Computed values

According to r2SCAN+rVV10, monoclinic ordered La$_3$AsSe$_{1.5}$S$_{0.5}$ (#12) has a ħω_p (intraband, unscreened) of 3.66 eV, a minimum unscreened plasma energy over polarizations of 3.38 eV, a lowest plasmon energy of 1.67 eV, a width of the transparent region above the plasmon frequency of 0.00 eV, a fraction of incident sunlight absorbed by an opaque specimen of 54 % and a luminous transmittance of a 10 nm thick film of 73 %.

According to DFT-HSE06, monoclinic RbGeBrF$_2$ (#11) has a theoretical direct band gap of 4.75 eV and a theoretical fundamental gap including spin–orbit effects of 4.68 eV.

At the DFT-r2SCAN level, monoclinic La$_2$PdPtSn$_4$ (#6) shows an occupation n_5d per Pt atom of 9.0, an occupied Pt 5d band centre relative to E$_F$ of -3.71 eV, an occupation n_5s per Sn atom of 1.4, an occupied Sn 5s band centre relative to E$_F$ of -7.72 eV, an occupation n_5p per Sn atom of 2.7 and an occupied Sn 5p band centre relative to E$_F$ of -2.94 eV.

According to DFT-r2SCAN, gadolinium-155 Mössbauer spectra of orthorhombic Gd$_2$YNi$_3$Al$_3$ (#38) has a gadolinium isomer shift δ$_{IS}$ (rel. to source in SmPd$_3$ matrix) of 0.20 mm/s, a Gd quadrupole coupling constant of 4.40 mm/s, an electric field gradient (EFG) V$_{zz}$ at gadolinium nuclei of 10.0 ×10²¹ V/m² and an EFG asymmetry parameter η at the Gd site of 0.62.